## In2O(PO4) in No. 2, (10-2) slab
r2SCAN+rVV10 results
electron affinity χ from a semilocal functional: 3.86 eV
semilocal ionization energy: 6.67 eV